Computed values

At the r²SCAN+rVV10 level, Ba$_2$CuAuSb$_2$ (P$\bar{6}$m2) shows a Ba 5d partial density of states at the Fermi level per eV per Ba atom of 0.093, a Cu 3d partial density of states at the Fermi level per eV per Cu atom of 0.003, an Au 5d partial density of states at the Fermi level per eV per Au atom of 0.006, a Sb 5s partial density of states at the Fermi level per eV per Sb atom of 0.001 and a Sb 5p partial density of states at the Fermi level per eV per Sb atom of 0.020.
At the r²SCAN+rVV10 level, La3YSe4 (Cmmm) shows a La 5d partial density of states at the Fermi level per eV per La atom of 0.85, a La 4f partial density of states at the Fermi level per eV per La atom of 0.22, an Y 4d partial density of states at the Fermi level per eV per Y atom of 0.77 and a Se 4p partial density of states at the Fermi level per eV per Se atom of 0.069.
According to r2SCAN meta-GGA, Ni$_3$Pt$_4$Ga$_2$ (C2/m) has a Ni 3d partial density of states at the Fermi level per eV per Ni atom of 1.10, a Pt 5d partial density of states at the Fermi level per eV per Pt atom of 0.50, a Ga 4s partial density of states at the Fermi level per eV per Ga atom of 0.075 and a Ga 4p partial density of states at the Fermi level per eV per Ga atom of 0.22.
At the r2SCAN meta-GGA level, ScPdPtGa (F-43m) shows a Sc 3d partial density of states at the Fermi level per eV per Sc atom of 0.49, a Pd 4d partial density of states at the Fermi level per eV per Pd atom of 0.27, a Pt 5d partial density of states at the Fermi level per eV per Pt atom of 0.29, a Ga 4s partial density of states at the Fermi level per eV per Ga atom of 0.067 and a Ga 4p partial density of states at the Fermi level per eV per Ga atom of 0.46.
At the r2SCAN meta-GGA level, ordered Ga$_{0.5}$Al$_{0.5}$ (C2/m) shows a Ga 4s partial density of states at the Fermi level per eV per Ga atom of 0.13, a Ga 4p partial density of states at the Fermi level per eV per Ga atom of 0.23 and an Al 3p partial density of states at the Fermi level per eV per Al atom of 0.23.
According to r2SCAN meta-GGA, Ca$_2$AgIn (Fm$\bar{3}$m) has a Ca 3d partial density of states at the Fermi level per eV per Ca atom of 0.43, an Ag 4d partial density of states at the Fermi level per eV per Ag atom of 0.069, an In 5s partial density of states at the Fermi level per eV per In atom of 0.013 and an In 5p partial density of states at the Fermi level per eV per In atom of 1.12.
At the r2SCAN meta-GGA level, Nb$_2$CrPt$_9$ (P4/mmm) shows a Nb 4d partial density of states at the Fermi level per eV per Nb atom of 0.23, a Cr 3d partial density of states at the Fermi level per eV per Cr atom of 0.61 and a Pt 5d partial density of states at the Fermi level per eV per Pt atom of 0.22.
At the r2SCAN meta-GGA level, Mg2Ni4Si3 (Cmce) shows a Ni 3d partial density of states at the Fermi level per eV per Ni atom of 0.40 and a Si 3p partial density of states at the Fermi level per eV per Si atom of 0.39.
According to r²SCAN+rVV10, CsSnI$_4$ (Cmcm) has a Sn 5s partial density of states at the Fermi level per eV per Sn atom of 0.39, a Sn 5p partial density of states at the Fermi level per eV per Sn atom of 0.082 and an I 5p partial density of states at the Fermi level per eV per I atom of 0.24.
At the r2SCAN meta-GGA level, La$_6$CoRh$_2$Pt (R3) shows a La 5d partial density of states at the Fermi level per eV per La atom of 0.73, a La 4f partial density of states at the Fermi level per eV per La atom of 0.080, a Co 3d partial density of states at the Fermi level per eV per Co atom of 0.36, a Rh 4d partial density of states at the Fermi level per eV per Rh atom of 0.17 and a Pt 5d partial density of states at the Fermi level per eV per Pt atom of 0.10.
According to r2SCAN meta-GGA, Mg$_2$ZnGa$_8$ (P4/mmm) has a Zn 3d partial density of states at the Fermi level per eV per Zn atom of 0.014, a Ga 4s partial density of states at the Fermi level per eV per Ga atom of 0.11 and a Ga 4p partial density of states at the Fermi level per eV per Ga atom of 0.28.
At the r2SCAN meta-GGA level, YCoAl$_4$ (Pmma) shows an Y 4d partial density of states at the Fermi level per eV per Y atom of 0.56, a Co 3d partial density of states at the Fermi level per eV per Co atom of 0.53 and an Al 3p partial density of states at the Fermi level per eV per Al atom of 0.11.